When beta-Ge3N4 in P63/m is calculated with G0W0 from r2SCAN, the computed G₀W₀ gap is 4.01 eV.